At the HSE06 on r2SCAN geometries level, ZnO (P63mc) with Ge on 2.78% of the Zn sites (1.2×10²¹ cm⁻³) (periodic array of neutral dopants, at the undoped r2SCAN lattice, no spin-orbit coupling) (remark: not checked against measurements) shows a dopant scattering strength for electrons 1.05 eV from the band edge at scattering vector 0.60 Å⁻¹, as rms matrix element times cell volume of 150 eV Å³. According to TASK on r2SCAN geometries, SiGe (F-43m) with Sn on 3.12% of the Si sites (7.3×10²⁰ cm⁻³) (ordered alloy, periodic array of neutral dopants, at the undoped r2SCAN lattice, no spin-orbit coupling) (remark: not checked against measurements) has a dopant scattering strength for electrons 0.04 eV from the band edge at scattering vector 0.57 Å⁻¹, as rms matrix element times cell volume of 31 eV Å³. At the r2SCAN meta-GGA level, ZnO (space group P63mc) doped with 1.2×10²¹ cm⁻³ Cd (2.78% of the Zn sublattice) (neutral dopants in a periodic supercell, undoped r2SCAN lattice parameters, without SOC) (remark: not checked against measurements) shows a dopant scattering strength for electrons 1.05 eV from the band edge at scattering vector 0.60 Å⁻¹, as rms matrix element times cell volume of 40 eV Å³. At the r2SCAN meta-GGA level, 4H-SiC (P63mc) with Sb on 2.08% of the C sites (1.0×10²¹ cm⁻³) (periodic array of neutral dopants, site beside 4 Si (hexagonal), at the undoped r2SCAN lattice, site symmetry 3m, no spin-orbit coupling) (remark: not checked against measurements; another form is close in energy, and other methods may prefer it) shows a dopant scattering strength for electrons 0.00 eV from the band edge at scattering vector 1.18 Å⁻¹, as rms matrix element times cell volume of 90 eV Å³. According to HSE06 on r2SCAN geometries, SnO2:Ge (P42/mnm, 3.12% of Sn sites, [Ge] = 8.6×10²⁰ cm⁻³) (neutral dopants in a periodic supercell, undoped r2SCAN lattice parameters, without SOC) (remark: not checked against measurements) has a dopant scattering strength for electrons 1.28 eV from the band edge at scattering vector 0.66 Å⁻¹, as rms matrix element times cell volume of 15 eV Å³. According to HSE06 on r2SCAN geometries, In2O3 (Ia-3) with Ti on 3.12% of the In sites (9.5×10²⁰ cm⁻³) (periodic array of neutral dopants, site beside 6 O, at the undoped r2SCAN lattice, site symmetry 2, no spin-orbit coupling) (remark: not checked against measurements; another form is close in energy, and other methods may prefer it) has a dopant scattering strength for electrons 1.21 eV from the band edge at scattering vector 0.62 Å⁻¹, as rms matrix element times cell volume of 52 eV Å³. According to TASK on r2SCAN geometries, ZnO (space group P63mc) doped with 2.6×10²¹ cm⁻³ Mg (6.25% of the Zn sublattice) (neutral dopants in a periodic supercell, undoped r2SCAN lattice parameters, without SOC) (remark: not checked against measurements) has a dopant scattering strength for electrons 1.05 eV from the band edge at scattering vector 0.60 Å⁻¹, as rms matrix element times cell volume of 32 eV Å³. At the HSE06 on r2SCAN geometries level, chlorine-doped SnO2 (space group P42/mnm) with 3.12% of the oxygen substituted (1.7×10²¹ dopant atoms/cm³) (periodically repeated neutral impurities of C2v symmetry, r2SCAN lattice of the pure host, spin-orbit coupling not included) (remark: not checked against measurements; another form is close in energy, and other methods may prefer it) shows a dopant scattering strength for electrons 1.90 eV from the band edge at scattering vector 0.82 Å⁻¹, as rms matrix element times cell volume of 31 eV Å³. According to TASK on r2SCAN geometries, Ta-doped InGaZnO4 (R3m, 6.25% of In sites, 7.7×10²⁰ cm⁻³) (periodically doped crystal, Ga and Zn segregated by layer, neutral dopants, cell held at the pristine r2SCAN size and shape, no spin-orbit interaction) (remark: not checked against measurements) has a dopant scattering strength for electrons 1.09 eV from the band edge at scattering vector 0.60 Å⁻¹, as rms matrix element times cell volume of 27 eV Å³. At the r2SCAN meta-GGA level, ZnO (space group P63mc) with 1.39% Mg occupancy of the Zn sites (5.9×10²⁰ Mg atoms per cm³) (neutral dopants in a periodic supercell, undoped r2SCAN lattice parameters, without SOC) (remark: not checked against measurements) shows a dopant scattering strength for electrons 0.54 eV from the band edge at scattering vector 0.40 Å⁻¹, as rms matrix element times cell volume of 27 eV Å³. According to TASK on r2SCAN geometries, bismuth-doped GaAs (F-43m) with a dopant concentration of 6.9×10²⁰ atoms/cm³ (3.12% of the arsenic replaced) (neutral dopants in a periodic supercell, undoped r2SCAN lattice parameters, without SOC) (remark: not checked against measurements) has a dopant scattering strength for electrons 0.42 eV from the band edge at scattering vector 0.96 Å⁻¹, as rms matrix element times cell volume of 55 eV Å³. According to LAK on r2SCAN geometries, ZnO (space group P63mc) with 1.39% Si occupancy of the Zn sites (5.9×10²⁰ Si atoms per cm³) (neutral dopants in a periodic supercell, undoped r2SCAN lattice parameters, without SOC) (remark: not checked against measurements) has a dopant scattering strength for electrons 0.54 eV from the band edge at scattering vector 0.40 Å⁻¹, as rms matrix element times cell volume of 110 eV Å³. According to HSE06 on r2SCAN geometries, the P-4m2 phase of Si3Ge with arsenic substituted for 6.25% of its germanium atoms (7.5×10²⁰ dopants per cm³) (periodically doped ordered alloy, neutral impurities, r2SCAN cell parameters from before doping, excluding SOC) (remark: not checked against measurements) has a dopant scattering strength for electrons 0.21 eV from the band edge at scattering vector 0.57 Å⁻¹, as rms matrix element times cell volume of 27 eV Å³. At the r2SCAN meta-GGA level, InAs (F-43m) with Te on 6.25% of the As sites (1.1×10²¹ cm⁻³) (periodic array of neutral dopants, at the undoped r2SCAN+rVV10 lattice, no spin-orbit coupling) (remark: not checked against measurements) shows a dopant scattering strength for electrons 1.19 eV from the band edge at scattering vector 1.03 Å⁻¹, as rms matrix element times cell volume of 17 eV Å³. At the LAK on r2SCAN geometries level, InP (F-43m) with Si on 1.56% of the In sites (3.1×10²⁰ cm⁻³) (periodic array of neutral dopants, at the undoped r2SCAN+rVV10 lattice, no spin-orbit coupling) (remark: not checked against measurements) shows a dopant scattering strength for electrons 0.88 eV from the band edge at scattering vector 0.93 Å⁻¹, as rms matrix element times cell volume of 220 eV Å³. At the r2SCAN meta-GGA level, InAs (F-43m) with Sc on 6.25% of the In sites (1.1×10²¹ cm⁻³) (periodic array of neutral dopants, at the undoped r2SCAN+rVV10 lattice, no spin-orbit coupling) (remark: not checked against measurements) shows a dopant scattering strength for electrons 1.19 eV from the band edge at scattering vector 1.03 Å⁻¹, as rms matrix element times cell volume of 93 eV Å³. At the HSE06 on r2SCAN geometries level, tungsten-doped SnO2 (space group P42/mnm) with 6.25% of the tin substituted (1.7×10²¹ dopant atoms/cm³) (neutral dopants in a periodic supercell, undoped r2SCAN lattice parameters, without SOC) (remark: not checked against measurements; dopant states pin the Fermi level, so the carrier count is an estimate) shows a dopant scattering strength for electrons 1.90 eV from the band edge at scattering vector 0.82 Å⁻¹, as rms matrix element times cell volume of 56 eV Å³. According to LAK on r2SCAN geometries, a 3C-SiC crystal (F-43m) with 1.5×10²¹ germanium atoms per cubic centimeter incorporated on 3.12% of its carbon sites (neutral dopants in a periodic supercell, undoped r2SCAN lattice parameters, without SOC) (remark: not checked against measurements) has a dopant scattering strength for electrons 0.00 eV from the band edge at scattering vector 1.44 Å⁻¹, as rms matrix element times cell volume of 70 eV Å³. At the LAK on r2SCAN geometries level, SnO2 (P42/mnm) with Sb on 2.08% of the Sn sites (5.7×10²⁰ cm⁻³) (periodic array of neutral dopants, at the undoped r2SCAN lattice, no spin-orbit coupling) (remark: not checked against measurements) shows a dopant scattering strength for electrons 1.07 eV from the band edge at scattering vector 0.57 Å⁻¹, as rms matrix element times cell volume of 120 eV Å³. According to HSE06 on r2SCAN geometries, SnO2 (P42/mnm) with Ta on 6.25% of the Sn sites (1.7×10²¹ cm⁻³) (periodic array of neutral dopants, at the undoped r2SCAN lattice, no spin-orbit coupling) (remark: not checked against measurements) has a dopant scattering strength for electrons 1.90 eV from the band edge at scattering vector 0.82 Å⁻¹, as rms matrix element times cell volume of 48 eV Å³. According to HSE06 on r2SCAN geometries, the P-4m2 phase of Si3Ge with tellurium substituted for 6.25% of its germanium atoms (7.5×10²⁰ dopants per cm³) (periodically doped ordered alloy, neutral impurities, r2SCAN cell parameters from before doping, excluding SOC) (remark: not checked against measurements) has a dopant scattering strength for electrons 0.21 eV from the band edge at scattering vector 0.57 Å⁻¹, as rms matrix element times cell volume of 63 eV Å³. At the r2SCAN meta-GGA level, SiGe (F-43m) with Sb on 0.926% of the Si sites (2.2×10²⁰ cm⁻³) (ordered alloy, periodic array of neutral dopants, at the undoped r2SCAN lattice, no spin-orbit coupling) (remark: not checked against measurements) shows a dopant scattering strength for electrons 0.00 eV from the band edge at scattering vector 0.38 Å⁻¹, as rms matrix element times cell volume of 12 eV Å³. At the r2SCAN meta-GGA level, Ge:Si (Fd-3m, [Si] = 6.8×10²⁰ cm⁻³, 1.56% of Ge sites) (periodic arrangement of neutral dopant atoms, undoped bulk r2SCAN cell dimensions, without spin-orbit coupling, E_CBM evaluated at L) (remark: not checked against measurements) shows a dopant scattering strength for electrons 0.02 eV from the band edge at scattering vector 0.96 Å⁻¹, as rms matrix element times cell volume of 17 eV Å³. At the TASK on r2SCAN geometries level, SiGe (F-43m) with C on 3.7% of the Ge sites (8.7×10²⁰ cm⁻³) (ordered alloy, periodic array of neutral dopants, at the undoped r2SCAN lattice, no spin-orbit coupling) (remark: not checked against measurements) shows a dopant scattering strength for electrons 0.12 eV from the band edge at scattering vector 1.07 Å⁻¹, as rms matrix element times cell volume of 52 eV Å³. At the HSE06 on r2SCAN geometries level, Si3Ge (space group P-4m2) with 12.5% of the Ge atoms replaced by Sn (1.5×10²¹ cm⁻³) (periodically doped ordered alloy, neutral impurities, r2SCAN cell parameters from before doping, excluding SOC) (remark: not checked against measurements) shows a dopant scattering strength for electrons 0.20 eV from the band edge at scattering vector 1.14 Å⁻¹, as rms matrix element times cell volume of 8 eV Å³. According to TASK on r2SCAN geometries, InGaZnO4 (space group R3m) doped with 3.1×10²¹ cm⁻³ H on 6.25% of the O sites (crystal with Ga and Zn in separate layers, periodic array of neutral dopants, site beside 1 Ga and 3 Zn, at the undoped r2SCAN lattice, no spin-orbit coupling) (remark: not checked against measurements) has a dopant scattering strength for electrons 2.69 eV from the band edge at scattering vector 1.12 Å⁻¹, as rms matrix element times cell volume of 140 eV Å³. According to TASK on r2SCAN geometries, C2/m β-Ga2O3 with 4.17% W-for-Ga substitution (1.6×10²¹ dopants per cm³) (r2SCAN cell dimensions of the dopant-free crystal, periodic neutral dopants on 6-coordinate sites with O ligands, local point group m, spin-orbit effects excluded) (remark: not checked against measurements) has a dopant scattering strength for electrons 1.21 eV from the band edge at scattering vector 0.67 Å⁻¹, as rms matrix element times cell volume of 52 eV Å³. According to LAK on r2SCAN geometries, substitutional Ge_(1−x)Te_x (Fd-3m, x = 3.12%, [Te] = 1.4×10²¹ cm⁻³) (periodic arrangement of neutral dopant atoms, undoped bulk r2SCAN cell dimensions, without spin-orbit coupling, E_CBM evaluated at L) (remark: not checked against measurements) has a dopant scattering strength for electrons 0.03 eV from the band edge at scattering vector 1.11 Å⁻¹, as rms matrix element times cell volume of 79 eV Å³. According to r2SCAN meta-GGA, ZnO (space group P63mc) with 2.08% Ti occupancy of the Zn sites (8.8×10²⁰ Ti atoms per cm³) (neutral dopants in a periodic supercell, undoped r2SCAN lattice parameters, without SOC) (remark: not checked against measurements) has a dopant scattering strength for electrons 1.05 eV from the band edge at scattering vector 0.60 Å⁻¹, as rms matrix element times cell volume of 25 eV Å³. According to LAK on r2SCAN geometries, GaN (space group P63mc) with 2.08% Se occupancy of the N sites (9.2×10²⁰ Se atoms per cm³) (neutral dopants in a periodic supercell, undoped r2SCAN lattice parameters, without SOC) (remark: not checked against measurements) has a dopant scattering strength for electrons 1.21 eV from the band edge at scattering vector 0.61 Å⁻¹, as rms matrix element times cell volume of 54 eV Å³. At the r2SCAN meta-GGA level, SiGe (F-43m) with Pb on 6.25% of the Ge sites (1.5×10²¹ cm⁻³) (ordered alloy, periodic array of neutral dopants, at the undoped r2SCAN lattice, no spin-orbit coupling) (remark: not checked against measurements) shows a dopant scattering strength for electrons 0.07 eV from the band edge at scattering vector 1.13 Å⁻¹, as rms matrix element times cell volume of 51 eV Å³. At the LAK on r2SCAN geometries level, Si:Bi (Fd-3m, [Bi] = 9.2×10²⁰ cm⁻³, 1.85% of Si sites) (neutral dopants in a periodic supercell, undoped r2SCAN lattice parameters, without SOC) (remark: not checked against measurements) shows a dopant scattering strength for electrons 0.14 eV from the band edge at scattering vector 1.09 Å⁻¹, as rms matrix element times cell volume of 53 eV Å³.